Computed values

Calculations on the reaction Ru(tmm)(CO)3 → Ru(tmm)(CO)2* + CO (Ru(tmm)(CO)3 = tricarbonyl(trimethylenemethane)ruthenium) at a full inhibitor layer of butanoic acid (bound by nPrCOOH + NH2* → C4H7O2* + NH3; 4.3 per nm²) on amorphous Si3N4 with 4.3 NH2 and 4.3 NH per nm² (1.16 nm² cell) with r2SCAN+rVV10 (remark: not checked against measurements; from a constrained structure, not a true saddle; its edge-sharing tetrahedra may be unusually reactive; one patch of a glass that a learned potential made; the slab has a lower form) yield a transition-state energy relative to the separated reactants of 2.98 eV, an activation energy Ea referenced to the adsorbed state of 3.53 eV and an ETS(inhibited) − ETS(uninhibited), each at its best site of 2.06 eV.